Ga4PAs3 in Pmm2 was studied in PBEsol, where its lattice parameter a equals 3.966 angstrom, its b-axis lattice constant equals 7.934 angstrom, its c equals 5.591 angstrom, its ρ equals 5.047 g/cc and its ⟨d$_{NN}$⟩ equals 2.405 angstrom.